DFT results

When LaCo5P3 (Cmcm) is calculated with r2SCAN meta-GGA, the lattice parameter a is 3.604 angstrom, the unit-cell edge length b is 11.38 angstrom and the c-axis lattice parameter is 11.35 angstrom.

When monoclinic As2 In7 Sb5 (C2/m) is calculated with r2SCAN meta-GGA, the lattice parameter a is 7.252 angstrom, the unit-cell edge length b is 4.187 angstrom and the c-axis lattice parameter is 24.72 angstrom.

When ruthenium at the germanium position in CuAl2-type FeGe2 (1 in 16) is calculated with r2SCAN meta-GGA, the lattice parameter a is 5.950 angstrom, the c-axis lattice parameter is 4.876 angstrom, the doped-site bond distance d_avg, averaged over the 15 nearest neighbours is 2.868 angstrom and the relative variation of the volume per atom is 0.203 %.

When Fe substituting for B in CuBS2 (I-42d) (1 in 8) is calculated with r2SCAN meta-GGA, the lattice parameter a is 5.013 angstrom, the c-axis lattice parameter is 9.270 angstrom, the doped-site bond distance d_avg, averaged over the 4 nearest neighbours is 2.229 angstrom and the relative variation of the volume per atom is 3.539 %.

When Nb substituting for Sn in Ca2SnO4 (Pbam) (1 in 4) is calculated with r2SCAN meta-GGA, the lattice parameter a is 5.722 angstrom, the unit-cell edge length b is 9.672 angstrom, the c-axis lattice parameter is 3.288 angstrom, the doped-site bond distance d_avg, averaged over the 6 nearest neighbours is 2.086 angstrom and the relative variation of the volume per atom is -0.174 %.

We ran r2SCAN meta-GGA on monoclinic As2 Ca1 Pd1 (P21/m) and found that its lattice parameter a is 4.262 angstrom, its unit-cell edge length b is 4.683 angstrom and its c-axis lattice parameter is 8.614 angstrom.

We ran r²SCAN+rVV10 on tin at the cobalt position in monoclinic Cl3 Co1 (C2/m) (1 in 8) (remark: doubtful: the cells may be in different spin or electronic states, so their differences needn't come from the stated change) and found that its lattice parameter a is 6.006 angstrom, its unit-cell edge length b is 10.59 angstrom, its c-axis lattice parameter is 6.050 angstrom, its doped-site bond distance d_avg, averaged over the 6 nearest neighbours is 2.445 angstrom and its relative variation of the volume per atom is 14.55 %.

We ran DFT (PBEsol) on erbium at the titanium position in A15 Ti3Au (1 in 24) and found that its lattice parameter a is 5.069 angstrom, its doped-site bond distance d_avg, averaged over the 14 nearest neighbours is 3.004 angstrom and its relative variation of the volume per atom is 1.873 %.

We ran r2SCAN meta-GGA on gallium at the silicon position in tetragonal Co1 Pd1 Si1 (P4/nmm) (1 in 8) and found that its lattice parameter a is 3.517 angstrom, its c-axis lattice parameter is 6.176 angstrom, its doped-site bond distance d_avg, averaged over the 9 nearest neighbours is 2.497 angstrom and its relative variation of the volume per atom is 1.634 %.

When mercury at the gallium position in D03 Fe3Ga (25% Hg) is calculated with DFT (PBEsol), the lattice parameter a is 5.741 angstrom, the doped-site bond distance d_avg, averaged over the 8 nearest neighbours is 2.575 angstrom and the relative variation of the volume per atom is 4.021 %.

We ran r2SCAN meta-GGA on As substituting for S (site 1 of 4) in HgZn5S4Se2 (P3m1) (1 in 16) and found that its lattice parameter a is 3.925 angstrom, its c-axis lattice parameter is 19.52 angstrom, its doped-site bond distance d_avg, averaged over the 4 nearest neighbours is 2.396 angstrom and its relative variation of the volume per atom is 0.418 %.

When aluminum at the silicon position (next to 2 Ge and 2 Si) in monoclinic Ge2 Si1 (C2) (1 in 16) is calculated with r2SCAN meta-GGA, the lattice parameter a is 8.326 angstrom, the unit-cell edge length b is 8.268 angstrom, the c-axis lattice parameter is 6.997 angstrom, the doped-site bond distance d_avg, averaged over the 4 nearest neighbours is 2.475 angstrom and the relative variation of the volume per atom is 0.449 %.